DFT results

crystal & space group & method & absorption cross section per unit volume of a small sphere in water from 400 to 700 nm [μm²/μm³] & absorption cross section per unit volume of a small sphere in water from 700 to 1350 nm [μm²/μm³] \\
\hline
Ag$_{5}$TeS$_{6}$ & C2/m & DFT (r2SCAN) & 17 & 12 \\
CaTl$_{3}$ intermetallic & Pm-3m & DFT (r2SCAN) & 17 & 1.6 \\
LaIrSb & P-62m & DFT (r2SCAN) & 9.2 & 3.8 \\
calcium lanthanum germanide (Ca$_{3}$La$_{3}$Ge$_{4}$) & Amm2 & DFT (r2SCAN) & 15 & 3.8 \\
Zr6CoCu & I4/mmm & DFT (r2SCAN) & 15 & 4.1 \\
scandium niobium carbide (ScNb$_{2}$C$_{3}$) & Pnma & DFT (r2SCAN) & 11 & 9.0 \\
BaAgAuZn intermetallic & R3m & DFT (r2SCAN) & 35 & 5.7 \\
La3Pt8Zn & R3m & DFT (r2SCAN) & 13 & 4.9 \\
barium indium gallium germanide (BaInGa$_{2}$Ge) & Imm2 & DFT (r2SCAN) & 11 & 4.2 \\
Co3NiSi4 & R3 & DFT (r2SCAN) & 11 & 4.6 \\
Ni6PtSb & Fm-3m & DFT (r2SCAN) & 18 & 3.0 \\
Ir2PdZn9 & P4/mmm & DFT (r2SCAN) & 26 & 2.7 \\